DFT (r2SCAN) predicts that a (100)-oriented surface of BeHgS₂ (space group Pmn2₁) (3.7 Å film) has a surface formation energy of 0.25 J/m².
DFT-PBEsol predicts that a (010)-oriented surface of C₃GeSi₄ (space group Pmc2₁) (11.3 Å film) has a surface formation energy of 1.55 J/m².
DFT (r2SCAN) predicts that a (10-11)-oriented surface of Fe₃Ge₂ (space group R-3m) (16.7 Å film) (remark: doubtful) has a surface formation energy of 1.42 J/m².
hybrid DFT (HSE06) gives the (110) surface of CaLaCuGa (space group F-43m) (12.8 Å film) (remark: doubtful: it includes the strain energy of another functional's geometry) a surface formation energy of 0.81 J/m².
DFT (r2SCAN) predicts that a (100)-oriented surface of GeTa₂ (space group Pnma) (13.6 Å film) has a surface formation energy of 3.12 J/m².
optPBE-vdW gives a (010)-oriented surface of strontium zinc oxide (SrZnO₂) (space group Pna2₁) (10.8 Å film) (remark: doubtful: it includes the strain energy of another functional's geometry) a surface formation energy of 0.79 J/m².
PET-OMat-S (machine-learned potential) predicts that a (010)-oriented surface of Ca₃NiPd (space group P2₁/m) (8.3 Å film) has a surface formation energy of 0.68 J/m².
hybrid DFT (HSE06) predicts that the (11-20) surface of La2CoNiO6 (space group R-3) (5.4 Å film) (remark: doubtful: it includes the strain energy of another functional's geometry) has a surface formation energy of 1.01 J/m².
DFT-PBEsol predicts that a (100)-oriented surface of NNi₂Si₂Sr (space group I4/mmm) (9.5 Å film) has a surface formation energy of 1.59 J/m².
SCAN+rVV10 predicts that a (001)-oriented surface of La₂Mg (space group Cmcm) (14.3 Å film) (remark: doubtful: it includes the strain energy of another functional's geometry) has a surface formation energy of 0.88 J/m².
DFT-PBEsol predicts that a (11-20)-oriented surface of Be₆NiZn (space group R-3m) (3.7 Å film) has a surface formation energy of 1.83 J/m².
HISS predicts that the (101) surface of scheelite-type CaMoO4 (space group I41/a) (4.7 Å film) (remark: doubtful: it includes the strain energy of another functional's geometry) has a surface formation energy of 0.43 J/m².
vdW-DF3-opt2 predicts that a (10-11)-oriented surface of Ga₃Y (space group R-3m) (10.4 Å film) (remark: doubtful: it includes the strain energy of another functional's geometry) has a surface formation energy of 1.10 J/m².
DFT (r2SCAN) gives a (100)-oriented surface of CoO₄V (space group C2/m) (16.6 Å film) a surface formation energy of 1.12 J/m².
DFT-PBEsol predicts that a (10-10)-oriented surface of AlIrTh (space group P-62m) (18.5 Å film) has a surface formation energy of 1.72 J/m².
rigid-ion Morse (force field) gives a (101)-oriented surface of lithia (Li₂O) (space group P4₂/mnm) (10.0 Å film) a surface formation energy of 0.74 J/m².